formula & symmetry & case & method & calculated bandgap energy [eV] & expt. \\
\hline
Ge4SSeTe2 & Cmmm & - & vdW-DF-cx & 0.0 & - \\
Mg2Pb3Se3S2 & Imm2 & - & OFR2 & 0.9 & - \\
Al1 Ir1 Li1 Nb1 & P$\bar{4}$2m & (100) plane strained biaxially by -0.8% & HSE06 hybrid DFT & 0.0 & - \\
Ga1 Mg1 Ti1 Zn1 & Pmmm & - & HSE12 & 0.0 & - \\
ordered Ge$_{0.75}$Si$_{0.25}$C & P$\bar{6}$m2 & ε_[11$\bar{2}$0] = +2%, uniaxial & GLLB-SC & 3.0 & - \\
Al1 Au6 Ru1 & P4/mmm & - & r2SCAN meta-GGA & 0.0 & - \\
CdHg3STe3 & Amm2 & -1% biaxial strain in the (001) plane & r²SCAN+D3(BJ) & 0.0 & - \\
Ca1 Se3 Sn2 & P$\bar{3}$m1 & - & rSCAN & 0.5 & - \\
Co3 Fe1 V2 & C2 & (001) plane strained biaxially by +1.5% & PBEsol+DMFT & 0.0 & - \\
Al1 Cu2 Ti1 & P6$_{3}$/mmc & (0001) plane strained biaxially by -0.75% & HSE06 hybrid DFT & 0.0 & - \\
M'-LuTaO4 & P2/c & -1% biaxial strain in the (100) plane & HSE06 hybrid DFT & 5.6 & - \\
Ca2 Co1 Ru1 Sn4 & Amm2 & (001) plane strained biaxially by +1.5% & HISS+SOC & 0.0 & - \\
Bi2 Hg1 Sn1 & Pm$\bar{3}$m & - & HISS & 0.0 & - \\
Cd1 F6 Mo1 & P6$_{3}$/mmc & - & HSEsol & 0.0 & - \\
ZnS & P63mc & at 5 GPa & HSE06 hybrid DFT & 3.7 & ZnS (phase not stated) at ambient pressure: band gap = 3.54 eV (bulk) \\
Ge1 Pd1 U1 & P$\bar{6}$2m & - & HSE06 hybrid DFT & 0.0 & - \\
Br5 Hf1 I1 K2 & I4mm & lattice parameters set to Tl$_{2}$HfBr$_{5}$I values & r²SCAN+rVV10 & 3.0 & - \\
N4 Nb3 O6 Zr3 & Amm2 & - & HSE06 hybrid DFT & 0.0 & - \\
C$_{18}$H$_{4}$Cl$_{4}$N$_{4}$S$_{4}$ & P$\bar{1}$ & pressurized to 0.5 GPa & HSE06+D3 & 1.9 & - \\
Mo3 Re1 Sn4 W4 & Amm2 & (100) plane strained biaxially by +0.75% & DFT-LDA & 0.0 & - \\
P1 Zr3 & I$\bar{4}$ & - & DFT (PBEsol) & 0.0 & - \\
Ba1 Ni1 O8 Te2 & R$\bar{3}$ & spin spiral, turn angle 120° & HSE06 hybrid DFT & 2.5 & - \\
Ba1 Br6 La1 Na1 & P3 & - & GW (G0W0@HSE06) & 6.6 & - \\
Cu8Ge & I4/mmm & -0.5% biaxial strain in the (001) plane & r2SCAN meta-GGA & 0.0 & - \\